| Formula | Symmetry | Theory | Formation energy [eV per atom] |
|---|---|---|---|
| monoclinic Y5Ta2O12 | C2/m, monoclinic | HSE06 hybrid DFT | -3.5 |